1. tetragonal Ba1 Fe1 S5 Sm2 [I4/mcm, No. 140]: r2SCAN total mag. moment w/o 4f contribution 4 μB per formula unit, μ₀M (excl. 4f moments) 0.23 T